Calculated properties

r²SCAN predicts that an ordered In0.2Ga0.8As(010) slab [Cm, no. 8] (8.1 Å slab) has a surface energy γ of 0.65 J m-2.
PET-OMat-S (machine-learned potential) gives a Mg2Ni3As(10-10) slab [P6_3/mmc, no. 194] (12.9 Å slab) a surface energy γ of 1.40 J m-2.
HSE gives the (010) surface of LaRhGe [C2/m] (8.8 Å film) (remark: doubtful: it includes the strain energy of another functional's geometry) a surface energy γ of 1.44 J m-2.
PET-OMat-S (machine-learned potential) predicts that a Co2PtNi2(10-11) slab [R-3m, no. 166] (6.7 Å slab) has a surface energy γ of 2.16 J m-2.